| formula | symmetry | method | remark | result |
|---|---|---|---|---|
| Ca$_{4}$F$_{10}$V | C2/m | r²SCAN+U | - | ΔE to next VB (same spin) 0.65 eV |
| Tl3OI | P63/mmc | r²SCAN+rVV10 | - | VB1–VB2 splitting 0.55 eV |
| CuGe$_{4}$HfZr | Cmcm | r²SCAN | - | ρλ figure of merit along the worst transport axis 49.7 ×10⁻¹⁶ Ω m² |
| Al$_{4}$Pt$_{3}$TiY$_{2}$ | P$\bar{4}$m2 | r²SCAN | - | principal component of the electric field gradient at the yttrium site 4.71 ×10²¹ V/m²; Y quadrupolar asymmetry parameter η$_{Q}$ 0.85; principal component of the electric field gradient at the titanium site 0.67 ×10²¹ V/m²; Ti quadrupolar asymmetry parameter η$_{Q}$ 0.00; absolute value of eQV_zz/h at the titanium nucleus 4.01 MHz; highest ν$_{NQR}$(Ti) 0.859 MHz |
| FFrHO$_{3}$P | P$\bar{1}$ | r²SCAN | - | effective mass of holes at 5° to the b-axis 3.5 m_0; hole mass m$_{h}$ at 15 degrees from [1$\bar{1}$$\bar{1}$] 11 m_0 |
| ZnV2O(PO4)2 | Pnma | r²SCAN+U | - | principal component of the electric field gradient at the zinc site 0.83 ×10²¹ V/m²; Zn quadrupolar asymmetry parameter η$_{Q}$ 0.20; absolute value of eQV_zz/h at the zinc nucleus 2.44 MHz; highest ν$_{NQR}$(Zn) 0.725 MHz |
| Cs2RbYCl6 | Pmmn | r²SCAN+rVV10 | - | principal component of the electric field gradient at the cesium site 3.30 ×10²¹ V/m²; Cs quadrupolar asymmetry parameter η$_{Q}$ 0.80; absolute value of eQV_zz/h at the cesium nucleus 0.274 MHz; highest ν$_{NQR}$(Cs) 0.055 MHz; principal component of the electric field gradient at the rubidium site -2.81 ×10²¹ V/m²; Rb quadrupolar asymmetry parameter η$_{Q}$ 0.89 |
| GeN$_{2}$Sr | P2$_{1}$/c | r²SCAN | - | principal component of the electric field gradient at the strontium site -7.31 ×10²¹ V/m²; Sr quadrupolar asymmetry parameter η$_{Q}$ 0.70; absolute value of eQV_zz/h at the strontium nucleus 53.9 MHz; highest ν$_{NQR}$(Sr) 8.62 MHz; principal component of the electric field gradient at the germanium site 5.45 ×10²¹ V/m²; Ge quadrupolar asymmetry parameter η$_{Q}$ 0.53 |
| Hf$_{2}$InNZr | P4/mmm | r²SCAN | - | real permittivity ε′ at 633 nm 9.4; imaginary relative permittivity (2nk) at 633 nm 13 |
| Na2Tl7 | P-31m | r²SCAN | - | hyperbolic bandwidth 0.00 eV; absorptive part ε$_{2}$ of the interband dielectric function averaged from 800 to 2500 nm 62 |
| CaPdAl | Imma | r²SCAN | - | unscreened Drude plasma frequency ħω_p 5.12 eV; smallest eigenvalue of the unscreened plasma frequency tensor 4.06 eV; lowest-energy plasmon 12.34 eV; negative of the ratio of the real to the imaginary part of the permittivity at 633 nm 0.75; fraction of incident sunlight absorbed by an opaque specimen 32 %; visible transmittance T$_{vis}$ at a film thickness of 10 nm 38 % |
| Au$_{5}$HfPd$_{6}$ | Cmmm | r²SCAN | - | colour parameter L* 80; CIE a* 2; b* (CIELAB color) -1; metric chroma C*$_{ab}$ 2 |
| K$_{6}$OS$_{6}$Si$_{2}$ | P2$_{1}$/c | r²SCAN+rVV10 | - | average Bader volume per K atom 21.8 Å3; average Bader volume per Si atom 4.8 Å3; average Bader volume per O atom 16.3 Å3; average Bader volume per S atom 37.9 Å3 |
| BaBiSn | Immm | r²SCAN+rVV10 | - | mean Bader charge on barium atoms 1.28 e; mean Bader charge on tin atoms -0.59 e; mean Bader charge on bismuth atoms -0.69 e |
| ZnNi2O4 | P1 | HSE06 | - | computed minimum direct band gap 1.35 eV |
| F$_{6}$NaW | P$\bar{1}$ | r²SCAN+U+rVV10 | - | E above hull 0.0 meV/atom; mass density 4.78 g/cm3 |
| CuMnP2S6 | C2 | r²SCAN+rVV10 | - | principal component of the electric field gradient at the copper site -7.98 ×10²¹ V/m²; Cu quadrupolar asymmetry parameter η$_{Q}$ 0.11; absolute value of eQV_zz/h at the copper nucleus 42.5 MHz; highest ν$_{NQR}$(Cu) 21.3 MHz; principal component of the electric field gradient at the manganese site 1.96 ×10²¹ V/m²; Mn quadrupolar asymmetry parameter η$_{Q}$ 0.59 |
| BrClRh$_{2}$Te$_{2}$ | Cm | r²SCAN+rVV10 shifted to the HSE06 gap | - | long-wavelength index of refraction 3.22; high-frequency dielectric constant 10.3; refractive index n (λ = 589 nm) 4.27; long-wavelength refractive-index anisotropy 0.489; 589 nm birefringence 1.267; lowest photon energy with direct absorption coefficient α$_{dir}$ ≥ 1 μm⁻¹ 1.71 eV |
| As$_{4}$Ca$_{3}$Rh$_{2}$ | C2/m | r²SCAN | - | absorption cross section per particle volume (C$_{abs}$/V) for a small sphere immersed in water, 400 to 700 nm 19 μm²/μm³; absorption cross section per particle volume (C$_{abs}$/V) for a small sphere immersed in water, 700 to 1350 nm 5.4 μm²/μm³ |
| InMg$_{2}$Sr$_{3}$ | P$\bar{3}$m1 | r²SCAN | - | ΔH$_{f}$ -0.2 eV per atom |
| Cl$_{8}$KNaSc$_{2}$ | P2/m | r²SCAN+rVV10 | - | ΔH$_{f}$ -2.4 eV per atom |
| MgZnSnF6 | P312 | r²SCAN | - | m$_{e}$* in the ab plane 0.66 m_0; electron effective mass along c 0.59 m_0 |
| RbNdMo2O8 | Pbcn | HSE06 | 4f levels left out | computed minimum direct band gap 5.13 eV |
| aluminum niobate (AlNbO$_{4}$) | P2/c | r²SCAN | - | conduction-band effective mass 1.80 m_0 |
| LaGeSbO$_6$ | #149 | r²SCAN | - | mean Bader charge on lanthanum atoms 2.32 e; mean Bader charge on germanium atoms 2.53 e; mean Bader charge on antimony atoms 3.06 e; mean Bader charge on oxygen atoms -1.32 e |
| TaNb2B2 | P4/mbm | r²SCAN | - | absorptive part of the interband relative permittivity at 0.5 eV 37; absorptive part of the interband relative permittivity at 0.75 eV 33; absorptive part of the interband relative permittivity at 1 eV 33; absorptive part of the interband relative permittivity at 1.25 eV 31; absorptive part of the interband relative permittivity at 1.5 eV 28; absorptive part of the interband relative permittivity at 2 eV 24 |
| AsCoZr$_{2}$ | P2$_{1}$/m | r²SCAN | - | ΔH$_{f}$ -0.8 eV per atom |
| Mg2NiWO6 | R3 | HSE06 | - | computed band-gap energy 4.1 eV |
| Mo2Co6P3 | Pmmn | r²SCAN | - | N(E$_{F}$) 0.70 per eV per atom |
| CaFeCoSi2 | I-4m2 | r²SCAN | - | bulk elastic modulus 103 GPa |
| AgO$_{6}$SbSr$_{3}$ | R$\bar{3}$c | r²SCAN | - | shear modulus 49.8 GPa; tensile modulus 129 GPa; Poisson's ratio 0.29; mass density 5.98 g/cm3; bulk modulus B 102 GPa; A^U 0.29 |
| Na$_{2}$PuSe$_{4}$Sn | P2/m | r²SCAN+rVV10 | - | absolute value of the spin moment μ$_{S}$ at the Pu site (SOC included) 4.51 μB |